optB86b-vdW gives a bilayer of GaSe-type In2SSe (S-In-In-Se from the bottom) on GaSe-type In2SSe (Se-In-In-S from the bottom) sliding from AbbA BaaB to AbbA CbbC stacking (bottom-up stacking notation, uppercase anions) (remark: not checked against measurements) a fixed lattice constant (a = a_monolayer) of 3.945 Å.

optB86b-vdW gives a bilayer of GaSe-type GaInS2 (S-In-Ga-S from the bottom) on GaSe sliding from AbbA BccB to AbbA CaaC stacking (stacking notation starts at the bottom, capitals mark anions, common in-plane lattice imposed on the layers) (remark: not checked against measurements) a lattice constant a of 3.749 Å, a change in the electrostatic potential discontinuity, top-side minus bottom-side vacuum of 22.3 mV and a magnitude of ΔP_2D/2 on switching (out-of-plane dipole per unit area) of 0.099 pC/m.

r²SCAN+rVV10 predicts that a PtSSe/HfS₂ van der Waals bilayer sliding from AbC AcB to AbC BaC stacking, upper PtSSe layer with Se facing HfS₂, S facing vacuum and Pt in between (stacking notation starts at the bottom, capitals mark anions, common in-plane lattice imposed on the layers) (remark: not checked against measurements) has a lattice constant a of 3.617 Å, a biaxial strain in the HfS₂ layer of -0.29 %, a biaxial strain in the PtSSe layer (Se-Pt-S from the bottom) of 0.28 %, a size of the electrostatic potential jump across an isolated PtSSe layer strained to this lattice of 0.737 V, a change in the electrostatic potential discontinuity, top-side minus bottom-side vacuum of -92.7 mV and a magnitude of ΔP_2D/2 on switching (out-of-plane dipole per unit area) of 0.410 pC/m.